First-principles data

Within HSE06 hybrid DFT, interstitial Pt in diamond cubic Si in Fd-3m (charge +1, spin 1/2, about C2h symmetry, nucleus: Si with 4 Si at 2.34 to 2.36 Å, 2.34 Å from the atom with the most spin, mean of 2 alike) (remark: probably depends on the cell's size; the isotropic part lacks core polarization) is found to have a principal ²⁹Si hyperfine value (smallest in size) of 2.70 MHz, a principal ²⁹Si hyperfine value (middle in size) of 5.24 MHz and a principal ²⁹Si hyperfine value (largest in size) of 5.92 MHz.

A native Si interstitial in β-trisilicon tetranitride (charge +3, spin 1/2, about Cs symmetry, nucleus: Si with 4 N at 1.64 to 1.81 Å and 2 Si at 2.44 to 2.46 Å, part of the defect, 2.46 Å from the atom with the most spin) was studied in HSE06 hybrid DFT (remark: the isotropic part lacks core polarization), where its principal ²⁹Si hyperfine value (smallest in size) equals -3.05 MHz, its principal ²⁹Si hyperfine value (middle in size) equals -3.62 MHz and its principal ²⁹Si hyperfine value (largest in size) equals -3.89 MHz.

A Si vacancy defect in beta-carborundum (3C polytype, charge +1, spin 1/2, about C2v symmetry, nucleus: Si with 4 C at 1.86 to 1.90 Å, 3.72 Å from the atom with the most spin, mean of 4 alike) was studied in HSE06 hybrid DFT (remark: a lower, rearranged state exists; the state is in doubt; may be spin-contaminated; the isotropic part lacks core polarization), where its principal ²⁹Si hyperfine value (smallest in size) equals -11.6 MHz, its principal ²⁹Si hyperfine value (middle in size) equals -11.9 MHz and its principal ²⁹Si hyperfine value (largest in size) equals -13.7 MHz.